Calculated properties

Calculations on Ag2GaAlS4 (space group I-4) with r²SCAN yield a mass per unit volume of 4.28 g cm⁻³, an E_hull (compound itself excluded from the hull) of 1 meV/atom and an E_coh per atom of 3.77 eV per atom.

With r²SCAN, we obtain for the (0001) surface of SrInReO6 (space group P-31c) a valence band maximum below the vacuum level of 5.2 eV.

With the study of adsorption in HSE06 (starting from r2SCAN+rVV10's structures), we obtain for the (0001) surface of CaSb2Te4 (space group R-3m) an E_ads of CO (HSE06) of 0.01 eV.

Calculations on ZrMoO4 (space group P2/c) with r²SCAN yield a net spin moment of 0.3 μ_B/atom.

Calculations on Sc5O6 (001) (space group C2/m) with r2SCAN+rVV10 yield a specific surface energy of 1.7 J/m^2.

Calculations on the (111) surface of ScRh3B (space group Pm-3m) with r²SCAN yield an electron work function of 4.8 eV.

Calculations on the (011) surface of Ag2SiO3 (space group P212121) with r²SCAN yield a specific surface energy of 0.7 J/m^2.

Calculations on Mn4Ta2O9 (space group P-3c1) with r2SCAN+U yield a mass per unit volume of 6.84 g cm⁻³ and an E_hull (compound itself excluded from the hull) of -15 meV/atom. Experiment gives Mn4Ta2O9 (P-3c1) a density of 6.81 g/cm³ (hexagonal, Mn4Nb2O9 type, X-ray density).